Hg2Mo2O7 (P-1) | an independent-particle absorption spectrum (r²SCAN, shifted to HSE06's gap) | Δn at 589 nm: 0.527 | refractive index at 589 nm: 2.53 | calculated absorption onset relative to the band gap: 0.23 eV
Hg6(PF6)Te4F3 (P3m1) | an independent-particle absorption spectrum (r²SCAN, shifted to HSE06's gap) | Δn at 589 nm: 0.012 | refractive index at 589 nm: 2.45 | calculated absorption onset relative to the band gap: 0.15 eV
HgZn3Ge2S8 (C2) | an independent-particle absorption spectrum (r²SCAN, shifted to HSE06's gap) | Δn at 589 nm: 0.030 | refractive index at 589 nm: 2.50 | calculated absorption onset relative to the band gap: 0.04 eV
RbP4N7 (Pnma) | an independent-particle absorption spectrum (r²SCAN, shifted to HSE06's gap) | Δn at 589 nm: 0.040 | refractive index at 589 nm: 1.98 | calculated absorption onset relative to the band gap: 0.26 eV
TiNbSbO6 (C2) | an independent-particle absorption spectrum (r²SCAN, shifted to HSE06's gap) | Δn at 589 nm: 0.112 | refractive index at 589 nm: 2.47 | calculated absorption onset relative to the band gap: 0.04 eV
ordered In0.5Ga0.5S (R3m) | an independent-particle absorption spectrum (r²SCAN+rVV10, shifted to HSE06's gap) | Δn at 589 nm: 0.229 | refractive index at 589 nm: 2.74 | calculated absorption onset relative to the band gap: 0.13 eV
Li3NbS4 (P-43m) | an independent-particle absorption spectrum (r²SCAN, shifted to HSE06's gap) | Δn at 589 nm: 0.000 | refractive index at 589 nm: 2.03 | calculated absorption onset relative to the band gap: 0.34 eV
Nb2Sb3O8(BO3) (P-1) | an independent-particle absorption spectrum (r²SCAN, shifted to HSE06's gap) | Δn at 589 nm: 0.060 | refractive index at 589 nm: 2.27 | calculated absorption onset relative to the band gap: 0.20 eV
Cs2SnO2 (P2_12_12_1) | an independent-particle absorption spectrum (r²SCAN+rVV10, shifted to HSE06's gap) | Δn at 589 nm: 0.087 | refractive index at 589 nm: 2.10 | calculated absorption onset relative to the band gap: 0.01 eV
RbCuSe (P6_3/mmc) | an independent-particle absorption spectrum (r²SCAN+rVV10, shifted to HSE06's gap) | Δn at 589 nm: 0.528 | refractive index at 589 nm: 2.49 | calculated absorption onset relative to the band gap: 0.00 eV
Nb9O21(PO4) (I-4) | an independent-particle absorption spectrum (r²SCAN, shifted to HSE06's gap) | Δn at 589 nm: 0.019 | refractive index at 589 nm: 2.23 | calculated absorption onset relative to the band gap: 0.57 eV
scandium oxybromide (ScOBr) (Pmmn) | an independent-particle absorption spectrum (r²SCAN, shifted to HSE06's gap) | Δn at 589 nm: 0.185 | refractive index at 589 nm: 1.95 | calculated absorption onset relative to the band gap: 0.33 eV